the gas-phase metathesis reaction between Hf(N(CH3)2)4 and SiH2I2 yielding Hf(N(CH3)2)3I plus SiH2IN(CH3)2 was studied in transition-state theory with Eckart tunneling on ωB97M-V//ωB97X-D3(BJ) (remark: not checked against measurements; overstated, as the saddle lies below the reactants), where its common logarithm of the high-pressure limiting rate coefficient in cm³ molecule⁻¹ s⁻¹ at 100 °C equals -15.2, its common logarithm of the high-pressure limiting rate coefficient in cm³ molecule⁻¹ s⁻¹ at 200 °C equals -15.6, its common logarithm of the high-pressure limiting rate coefficient in cm³ molecule⁻¹ s⁻¹ at 300 °C equals -15.8 and its common logarithm of the high-pressure limiting rate coefficient in cm³ molecule⁻¹ s⁻¹ at 400 °C equals -16.0.

Within transition-state theory with Eckart tunneling on CCSD(T)//ωB97X-D3(BJ), the gas-phase formation of MoBr3Cl and HBr from MoBr4 and HCl by protonolysis (remark: the same calculation in ωB97M-V missed its lab check on rates; part of the path wasn't followed, so the barrier may be higher; its basis overbinds saddles with such heavy atoms, so the barrier is probably too low) is found to have a common logarithm of the high-pressure limiting rate coefficient in cm³ molecule⁻¹ s⁻¹ at 100 °C of -21.0, a common logarithm of the high-pressure limiting rate coefficient in cm³ molecule⁻¹ s⁻¹ at 200 °C of -19.1, a common logarithm of the high-pressure limiting rate coefficient in cm³ molecule⁻¹ s⁻¹ at 300 °C of -17.8 and a common logarithm of the high-pressure limiting rate coefficient in cm³ molecule⁻¹ s⁻¹ at 400 °C of -16.9.

Within transition-state theory with Eckart tunneling on r2SCAN-D4//ωB97X-D3(BJ), the isolated-molecule (gas-phase) reaction Nb(N(CH3)2)5 + CH3OH → Nb(N(CH3)2)4(CH3O) + HN(CH3)2 (remark: the same calculation in ωB97M-V missed its lab check on rates; overstated, as the saddle lies below the reactants) is found to have a common logarithm of the high-pressure limiting rate coefficient in cm³ molecule⁻¹ s⁻¹ at 100 °C of -13.9, a common logarithm of the high-pressure limiting rate coefficient in cm³ molecule⁻¹ s⁻¹ at 200 °C of -14.2, a common logarithm of the high-pressure limiting rate coefficient in cm³ molecule⁻¹ s⁻¹ at 300 °C of -14.4 and a common logarithm of the high-pressure limiting rate coefficient in cm³ molecule⁻¹ s⁻¹ at 400 °C of -14.5.

the gas-phase reaction H2O + SiCl(OSiH3)3 → HCl + Si(OH)(OSiH3)3 (second reactant: a molecular model of a chloride; surface modeled: silica) was studied in transition-state theory with Eckart tunneling on r2SCAN-D4//ωB97X-D3(BJ) (remark: not checked against measurements), where its common logarithm of the high-pressure limiting rate coefficient in cm³ molecule⁻¹ s⁻¹ at 100 °C equals -24.6, its common logarithm of the high-pressure limiting rate coefficient in cm³ molecule⁻¹ s⁻¹ at 200 °C equals -22.4, its common logarithm of the high-pressure limiting rate coefficient in cm³ molecule⁻¹ s⁻¹ at 300 °C equals -20.9 and its common logarithm of the high-pressure limiting rate coefficient in cm³ molecule⁻¹ s⁻¹ at 400 °C equals -19.8.